- NbPt2S5Se in P3m1, no. 156: TM (remark: doubtful: it includes the strain energy of another functional's geometry) E_form -0.59 eV/atom
- TiIrGe in F-43m, no. 216: LDA E_form -0.62 eV/atom
- In4Bi3Se in I-42m, no. 121: SevenNet-0 (machine-learned potential) E_form -0.12 eV/atom
- ordered WSe0.75S0.75Te0.5 in P1, no. 1: r2SCAN+D3(BJ) E_form -0.59 eV/atom
- Ba4SiGeTe4Se4 in Pm: PBEsol E_form -1.20 eV/atom
- MgIrPtZn in F-43m, no. 216: MACE-MPA-0 (machine-learned potential) E_form -0.46 eV/atom
- Rb2CaBrClI2 in Immm: rev-vdW-DF2 E_form -2.11 eV/atom
- Hf3ScN in Cmcm, no. 63: r2SCAN E_form -0.77 eV/atom
- CsInI2 in R-3m: PET-MAD-S 1.6 (machine-learned potential) E_form -1.24 eV/atom
- ordered In0.5Al0.5P0.5Sb0.5 in R3m, no. 160: MS2 (remark: doubtful: it includes the strain energy of another functional's geometry) E_form -0.22 eV/atom
- LuTiGe in P4/nmm: r2SCAN E_form -0.78 eV/atom
- Ti2PtCuIn2 in P-6m2, no. 187: r2SCAN E_form -0.39 eV/atom
- BaB2SiO6 in R-3, no. 148: TM E_form -2.74 eV/atom
- InGaNAs in Pmc21: rMS-RPBEl E_form -0.05 eV/atom
- Sn2Pt2S6TeSe in Cm: vdW-DF2 (remark: doubtful: it includes the strain energy of another functional's geometry) E_form -0.29 eV/atom
- LiCuS in F-43m, no. 216: SG4 E_form -0.70 eV/atom
- NaSrAs in F-43m, no. 216: PET-MAD-S 1.6 (machine-learned potential) E_form -1.05 eV/atom
- MgPt5 in Cmmm, no. 65: optB88-vdW (remark: doubtful: it includes the strain energy of another functional's geometry) E_form -0.43 eV/atom
- Zr3Cd3Cu2 in P-62m: HSE06 E_form -0.07 eV/atom
- Ir4As4Te3Se in R3: PBEsol E_form -0.46 eV/atom
- WGeSi in I4mm: PET-OMAD-S (machine-learned potential) E_form -0.22 eV/atom
- CaPtSiGe2 in I4mm: PET-OMat-S (machine-learned potential) E_form -0.59 eV/atom
- Ta5MoCN5 in P3m1, no. 156: LDA (remark: doubtful: it includes the strain energy of another functional's geometry) E_form -1.22 eV/atom
- Ti2Si3C5 in I-4m2: BEEF-vdW E_form -0.18 eV/atom